Simulation summary

Ag2 Cu3 Ta1 (space group P4mm), at 16 GPa | HSEsol+SOC | density of states within about 0.2 eV of the Fermi level: 0.405 states/eV per atom